Computed values

Calculations on barium tin oxide [#63] with r2SCAN yield a static dielectric constant ε0 of 21.0. Measurements on BaSnO3 (cubic perovskite, Pm-3m) find a static permittivity of 18.
With PBEsol, we obtain for potassium hexafluoroarsenate [#148] (remark: doubtful: the cell may not be fully relaxed) a static dielectric constant ε0 of 7.3.